Calculated properties

HSE gives Ac2 Ho1 Rb3 Te6 in C2/m (remark: 4f levels left out) a calculated band gap of 2.37 eV.
r²SCAN predicts that NaCmNb$_4$O$_{12}$ in I4/mmm has a mean Bader basin volume (Na) of 8.4 Å³, a mean Bader basin volume (Cm) of 16.4 Å³, a mean Bader basin volume (Nb) of 8.9 Å³ and a mean Bader basin volume (O) of 14.6 Å³.
r²SCAN predicts that Ga2 Ni3 Pt1 in Cmmm has a states at Fermi level with spin-orbit coupling of 0.46 per eV per atom.
r²SCAN predicts that BaCuGa in P213 has a reflectance (450 nm) of 53 %, a reflectance (550 nm) of 56 %, a reflectance (633 nm) of 56 % and a reflectance (650 nm) of 58 %.